hybrid DFT (HSE06) gives a Mg interstitial defect in glassy Al2O3 (mean over sites) (remark: this method failed its lab check; a learned potential made the glass) a transition level above valence band (+2/+1) of 4.88 eV, a transition level below conduction band (+2/+1) of 0.58 eV, a transition level above valence band (+1/0) of 4.07 eV, a transition level below conduction band (+1/0) of 1.39 eV, a transition level above valence band (+2/0) of 4.48 eV and a transition level below conduction band (+2/0) of 0.99 eV.